Computed values

SO3 in P6322 | r²SCAN | crystal density 4.466 g/cm3 | ⟨d_NN⟩ 1.697 Å | lattice constant a 4.219 Å | unit-cell edge length c 3.863 Å | avg. NN distance at the S site (6 neighbors) 1.697 Å [experimental value: SO3 (γ, Pna21): density 2.29 g/cm³]